Computed values

crystal, functional, result
adsorbed HF on Co/Si-terminated CoSi₂(110), rev-vdW-DF2, ΔE_ZPE upon adsorption 0.03 eV; sum of net atomic Bader charges over the adsorbate -0.09 e; work function shift on adsorption at 1 adsorbate per 1.21 nm² 0.37 eV; ω_max of the adsorbate (harmonic) 3524 cm-1
RuCp2 adsorbed on Al/Ru-terminated RuAl(110), rev-vdW-DF2, ΔE_ZPE upon adsorption -0.05 eV; sum of net atomic Bader charges over the adsorbate 0.02 e; work function shift on adsorption at 1 adsorbate per 1.77 nm² -0.76 eV; ω_max of the adsorbate (harmonic) 3154 cm-1